When Zr5Te in C2/m is calculated with rev-vdW-DF2, the average DOS within approximately ±0.2 eV of the Fermi level is 1.057 states/eV per atom.

When Sn3Si6C in Imm2 is calculated with rSCAN, the average DOS within approximately ±0.2 eV of the Fermi level is 0.120 states/eV per atom.

We ran PET-OMAD-S+D3(BJ) (machine-learned potential) on InAl3PSb3 in R3m (-1% uniaxial strain along [11-20]) (remark: without LO-TO splitting) and found that its highest-frequency Γ mode without LO–TO splitting is 426 cm^-1.

We ran PBEsol on Sr4Mn4Sn3Ge in I4mm (remark: not the ground state) and found that its unit cell dimension a is 6.443 angstrom, its c is 14.72 angstrom, its density ρ is 5.429 g/cc and its ⟨d_NN⟩ is 2.842 angstrom.

When ScPtBi in F-43m is calculated with PBEsol, the Hill-averaged shear modulus G_H is 46.72 GPa, the Hill Young's modulus E_H is 122.9 GPa, the second-order elastic constant C11 is 165.4 GPa, the second-order elastic constant C12 is 83.05 GPa, the second-order elastic constant C44 is 50.85 GPa and the Γ-point frequency of the computational cell's topmost phonon branch is 226.8 cm^-1.

When InHgAt4 in I-4 is calculated with LDA, the calculated energy gap is 0.00 eV.

When TiHf2Se3Te3 in P3m1 (uniaxial ε_[11-20] = +4.5%, ε_⊥ = 0) is calculated with r2SCAN+D3(BJ), the average DOS within approximately ±0.2 eV of the Fermi level is 0.186 states/eV per atom, the strain energy E_s is 15.16 meV per atom and the axial stress under uniaxial loading (tensile positive) is 3.989 GPa.

When Ga2PAs in P21/m is calculated with r2SCAN (remark: without LO-TO splitting), the highest-frequency Γ mode without LO–TO splitting is 380 cm^-1.

When RbCsTe2 in Pmc21 is calculated with SCAN+rVV10, the calculated energy gap is 1.23 eV.

When V3Ta2HfC6 in P4mm is calculated with PET-MAD-S 1.6 (machine-learned potential), the Hill-averaged shear modulus G_H is 148.4 GPa, the Hill Young's modulus E_H is 370.4 GPa, the second-order elastic constant C11 is 466.6 GPa, the second-order elastic constant C12 is 212.9 GPa, the second-order elastic constant C13 is 84.99 GPa and the second-order elastic constant C33 is 512.3 GPa.

We ran PBE0 on AlGa3AsSb3 in Pmm2 and found that its calculated energy gap is 1.41 eV.

We ran r2SCAN on SrPt2ZnGa in I-4m2 and found that its E_f is -0.83 eV/atom.

We ran WC on Ag2In in C2/c and found that its E_f is -0.05 eV/atom.

We ran PET-OMAD-S (machine-learned potential) on Ti2Pt2GeSi in R3m and found that its bulk modulus B is 164 GPa.

We ran PBEsol on NbAu4 in I4/m (-1.6% uniaxial strain along [001]) and found that its average DOS within approximately ±0.2 eV of the Fermi level is 0.969 states/eV per atom, its strain energy E_s is 0.859 meV per atom and its axial stress under uniaxial loading (tensile positive) is -0.875 GPa.

When VAg2CuTe4 in P-42m is calculated with PBEsol, the Hill-averaged shear modulus G_H is 11.72 GPa, the Hill Young's modulus E_H is 30.46 GPa, the Γ-point frequency of the computational cell's topmost phonon branch is 271.1 cm^-1, the isotropic Poisson ratio (VRH) is 0.299, the polycrystalline longitudinal sound velocity is 2.582 km s⁻¹ and the S-wave velocity of the polycrystalline material is 1.382 km s⁻¹.

We ran r2SCAN on Ga6TiMg in P4/mmm and found that its calculated energy gap is 0.00 eV.

When Ta4WMoRu2 in Amm2 is calculated with r2SCAN, the unit cell dimension a is 3.183 angstrom, the unit-cell edge length b is 6.382 angstrom, the c is 12.74 angstrom, the density ρ is 15.46 g/cc and the ⟨d_NN⟩ is 2.752 angstrom.

When AlB2-type MnB2 in P6/mmm (-0.75% uniaxial strain along [1-100]) is calculated with r2SCAN, the unit cell dimension a is 2.989 angstrom, the c is 3.024 angstrom, the density ρ is 5.408 g/cc, the ⟨d_NN⟩ is 1.913 angstrom, the smallest first-neighbour distance of boron is 1.724 angstrom and the maximum distance from B to its first-shell neighbors is 1.733 angstrom. When unstrained MnB2 (hexagonal, P6/mmm) is measured, a = 3.009, c = 3.037 Å and the density is 5.34 g/cm³ (theoretical density).

We ran PET-MAD-S 1.6 (machine-learned potential) on InGa2P3 in Cmc21 and found that its average volume per atom is 22.0 Å3/atom.

We ran optB88-vdW on GaRh2CaSi in I4mm (pressure: 10 GPa) and found that its average volume per atom is 16.5 Å3/atom.

We ran AM05 on Zn4SSeTe2 in R3m and found that its reciprocal of the direction-averaged inverse hole effective mass is 0.213 m0.

We ran PET-OMat-S (machine-learned potential) on MgEu3Se2Te2 in R3m and found that its lowest zone-centre optic mode frequency (negative when imaginary) is 43.64 cm^-1.

We ran r2SCAN on beta-AlAgO2 ([001], [010] shear strain component = +1.2%) and found that its static dielectric constant is 8.8.

When SnBe2GeAs4 in I-4 (biaxially strained by +1% in the (001) plane) is calculated with PBEsol, the average volume per atom is 21.0 Å3/atom.

When Fe2BiLaO6 in R32 is calculated with PBEsol (remark: doubtful), the E_f is -1.85 eV/atom.

When AlB5N6 in P3m1 (biaxially strained by +0.75% in the (0001) plane) is calculated with r2SCAN, the lattice strain perpendicular to the (0001) planes is -0.126 %.

We ran r2SCAN on InMgBr2Cl in P4/mmm and found that its average volume per atom is 27.8 Å3/atom.

When MnFe7 in Im-3m is calculated with HSE06, the lowest zone-centre optic mode frequency (negative when imaginary) is 98.52 cm^-1.

When SnCoMn2 in F-43m (biaxially strained by -1% in the (111) plane) is calculated with SCAN (remark: doubtful: the run may have ended in a false, metastable or unconverged electronic or spin state), the spin polarization near the Fermi level is -8.18 % and the largest atomic spin magnetic moment is 3.798 Bohr magnetons.

When Ca4SbTe2Cl in I4/mmm is calculated with r2SCAN+D4, the average volume per atom is 30.9 Å3/atom.

We ran PBEsol on Zn3MgNa2K2P4 in Fmm2 (remark: doubtful) and found that its mean high-frequency relative permittivity is 8.338 and its isotropically averaged refractive index n(λ → ∞) is 2.888.